Simulation summary

Compound & Space group & Case & Theory & Remark & Result \\
\hline
amorphous In-Ga-Zn oxide (In:Ga:Zn = 1:1:4) & - & defect-free & r2SCAN ΔSCF & such values missed their lab check; a learned potential made the glass & highest value over 6 quenched samples of the change in the mean O 1s less In 3d binding-energy difference relative to crystalline In$_2$O$_3$ 0.20 eV; 1σ of Δ⟨E$_B$(O 1s) − E$_B$(In 3d)⟩ over 6 quenched samples 0.06 eV; sample-averaged shift (6 quenched samples) in the mean O 1s minus Zn 2p binding-energy difference, referenced to crystalline ZnO -0.28 eV; shift of the mean BE(O 1s) − BE(Zn 2p) versus crystalline ZnO, minimum over 6 quenched samples -0.37 eV; highest value over 6 quenched samples of the change in the mean O 1s less Zn 2p binding-energy difference relative to crystalline ZnO -0.15 eV; 1σ of Δ⟨E$_B$(O 1s) − E$_B$(Zn 2p)⟩ over 6 quenched samples 0.08 eV \\
bare Ag(111) & - & ordered monolayer of the phosphonic acid C12H27O3P (R-PO(OH)2 → RPO3H* + ½ H2, R = dodecyl), 3.97 molecules per nm², 2 per cell & r2SCAN+rVV10 on rev-vdW-DF2 geometries & this kind of calculation missed its lab check; such changes were mostly too negative & overlayer-induced change in work function ΔW -0.50 eV \\
the gas-phase oxidative addition Ir(EtCp)(CO) + SiH2Cl2 → IrH(SiHCl2)(EtCp)(CO) & - & - & PW6B95-D3(BJ)//ωB97X-D3(BJ) & the same calculation in ωB97M-V missed its lab check on transition metals' reaction enthalpies; strong spin-orbit coupling is left out & Δ$_r$H(298 K) -317.2 kJ/mol \\
Mo$_2$C & Pbcn, #60 & B bound to the C vacancy & r2SCAN+rVV10 on rescaled r2SCAN geometries & not checked against measurements & log₁₀(N$_{vac}$/N$_{host}$) for a trapped B fraction of 0.5 at T = 100 °C -23.9; log₁₀(N$_{vac}$/N$_{host}$) for a trapped B fraction of 0.5 at T = 400 °C -13.5; log₁₀(N$_{vac}$/N$_{host}$) for a trapped B fraction of 0.5 at T = 800 °C -8.6 \\
the reaction CH3OH* → CH2OH* + H* on Ir(211) precovered with 1.6 hfac per nm² & - & 1.82 nm² cell, hfac: hexafluoroacetylacetonate & RPBE//rev-vdW-DF2 & - & transition-state energy relative to the adsorbed reactant 0.64 eV; E$_{TS}$ − E(separately adsorbed products) 1.05 eV \\
amorphous InZnO_x (In/Zn = 2/1) & - & In atom (neighbours O at 2.09, 2.12, 2.14 and 2.19 Å; H at 2.35 Å; nearest metal Zn at 3.11 Å; 2.16 Å from the defect) at an O vacancy holding one H (charge 0; as H on metal; the missing O was bonded to 2 In and 1 Zn; nearest metals In at 2.1 Å, In at 2.2 Å, Zn at 2.8 Å, In at 3.5 Å and Zn at 3.7 Å) & HSE06 on r2SCAN geometries & a learned potential made the glass; it may ionize in a larger cell; this form is never the stable one in HSE06 & local s spin magnetization inside the PAW sphere 0.006 electrons; p-projected spin density integrated over the atomic PAW sphere 0.004 electrons; on-site d spin population (PAW sphere) 0.002 electrons \\
CH$_3$C(CH$_3$)C(CH$_3$)CH$_3$ adsorbed on RuAl(110) exposing both Al and Ru atoms & - & - & r2SCAN+rVV10//rev-vdW-DF2 & the same calculation in rev-vdW-DF2 missed its lab check; the slab's lower magnetic state isn't used & adsorption energy ΔE$_{ads}$ (exothermic negative) -1.35 eV; E$_f$ (vs. CH$_4$(g), H$_2$(g)) 3.70 eV \\
α-cristobalite SiO$_2$(101) surface with 4.9 single silanol groups/nm² & - & reaction O-GaMe2* + MeNH2 → O-GaMe(NHMe)* + CH4 (co-reactant's ligand exchange; following O-H* + GaMe3 → O-GaMe2* + CH4; the grafted Ga is bonded to one O and one OH of the surface), 1.63 nm² supercell & transition-state theory on rev-vdW-DF2//r2SCAN+rVV10 & r2SCAN+rVV10 missed its lab check on barriers & base-10 logarithm of the forward reaction rate constant (s⁻¹) from the adsorbed complex at 100 °C -3.5; base-10 logarithm of the forward reaction rate constant (s⁻¹) from the adsorbed complex at 200 °C -0.2; base-10 logarithm of the forward reaction rate constant (s⁻¹) from the adsorbed complex at 300 °C 1.9; base-10 logarithm of the forward reaction rate constant (s⁻¹) from the adsorbed complex at 400 °C 3.4 \\
diamond cubic Si & - & nearest-neighbor In$_{\mathrm{Si}}$–Pt$_{\mathrm{Si}}$ pair, lowest-energy structure taken separately for each charge & r2SCAN & - & lowest eigenvalue of the elastic dipole tensor in charge state 0 (positive for lattice expansion) 2.1 eV; intermediate eigenvalue of the elastic dipole tensor in charge state 0 (positive for lattice expansion) 4.1 eV; largest principal value of the elastic dipole tensor in charge state 0 (positive for lattice expansion) 12.3 eV \\
SiC & F$\bar{4}$3m, #216 & H_i at the core of the undissociated screw dislocation, Burgers vector 1/2⟨110⟩, line along ⟨110⟩, core structure: glide set, reconstructed with a double period, one defect per 12.3 Å of line & r2SCAN & this method missed its lab check in Si & dislocation binding energy of the defect with charge +1, positive if attractive 2.15 eV; dislocation binding energy of the defect with charge -1, positive if attractive 2.02 eV \\
gaseous Ru((CH3)3CNH)Cl3 & - & - & ωB97X-D3(BJ) & - & magnitude of the dipole moment 6.92 D \\
aqueous complexation reaction [Ba(H$_2$O)$_9$]2+ + NH$_3$ = [Ba(NH$_3$)(H$_2$O)$_8$]2+ + H$_2$O & - & - & ωB97M-V/SMD//B3LYP-D4 with 12 explicit outer waters & this method missed its lab check; the method's mean absolute error on like measurements is 2.5 log units & log stability constant (log₁₀ K) at 25 °C 1.5; standard Gibbs free energy change for the reaction at 25 °C -8.4 kJ/mol \\